First-principles data

| Formula | Symmetry | Functional | Calculated density [g/cc] | Mean nearest-neighbour (NN) spacing [Å] | a-axis length [Å] | Lattice parameter b [Å] | Unit-cell edge length c [Å] | Mean nearest-neighbour (NN) distance of gold for a coordination number of 9 [Å] |
|---|---|---|---|---|---|---|---|---|
| LaAg3Au | Imm2 | r²SCAN | 10.05 | 2.751 | 4.934 | 6.660 | 6.633 | 2.996 |